Simulation summary

GaInO4Zn (P2/m, No. 10), aluminum–vacancy complex (AlGa–VZn), Ga and Zn ordered in rows, charge -1, spin 1/2, about C1 symmetry, nucleus: In with 6 O at 2.10 to 2.26 Å, 4.64 Å from the atom with the most spin by PBEsol on HSE06 geometries (remark: this charge is never the stable one; the isotropic part lacks core polarization) => ¹¹⁵In isotropic hyperfine constant -47.9 MHz, b(¹¹⁵In) (A∥ = a + 2b) 1.55 MHz
bixbyite In2O3 (Ia-3, No. 206), indium vacancy (VIn), charge +1, spin 1, on the In site with 6 O at a mean 2.19 Å, about C1 symmetry, nucleus: In with 6 O at 2.12 to 2.47 Å, 4.17 Å from the atom with the most spin, mean of 2 alike by DD-PBE0 on HSE06 geometries (remark: a lower, rearranged state exists; the state is in doubt; the isotropic part lacks core polarization) => ¹¹⁵In isotropic hyperfine constant -15.6 MHz, b(¹¹⁵In) (A∥ = a + 2b) 0.34 MHz